compound; case; method; remark; isotropic ¹⁷O hyperfine coupling [MHz]; principal ¹⁷O hyperfine value (smallest in size) [MHz]; principal ¹⁷O hyperfine value (middle in size) [MHz]; principal ¹⁷O hyperfine value (largest in size) [MHz]
amorphous InGaZnO4; "O atom (neighbours Ga at 1.85 Å (which has 4 O), Ga at 1.86 Å (3 O), Zn at 1.98 Å (4 O); 2.42 Å from the defect) at an O vacancy (charge +1; the missing O was bonded to 2 Ga and 2 Zn; nearest metals Ga at 1.6 Å, Zn at 1.9 Å, Zn at 2.4 Å, Ga at 2.4 Å and Zn at 3.5 Å)"; r2SCAN; "not checked against measurements; a learned potential made the glass; this form is never the stable one in HSE06"; -41.1; -30.1; -30.7; -62.5